Within r²SCAN, hcp Al (space group P63/mmc) is found to have a θ_D from the mean sound velocity of 435.8 K. When Al (Fm-3m) is measured, the Debye temperature is 428 K (referred to 0 K).

Within r²SCAN, ordered Si0.5Ge0.5 (space group Pmma) is found to have a θ_D from the mean sound velocity of 474.5 K.

Cs2Te5 (space group C2/m) was studied in r²SCAN, where its θ_D from the mean sound velocity equals 115.2 K.

AlW5 (space group C2/m) was studied in HSE, where its θ_D from the mean sound velocity equals 382.3 K.

MgScAlHfO6 (space group R3) was studied in GGA-PBEsol, where its θ_D from the mean sound velocity equals 598.6 K.

Within GGA-PBEsol, Pb3BeSSe3 (space group Cm) is found to have a θ_D from the mean sound velocity of 146.1 K and a reciprocal of the direction-averaged inverse hole effective mass of 0.537 m_e.

U2N2Te (space group P-3m1) was studied in GGA-PBEsol, where its θ_D from the mean sound velocity equals 307.7 K.

Within r²SCAN, Mg3S2Te (space group P63mc) is found to have a θ_D from the mean sound velocity of 282.4 K.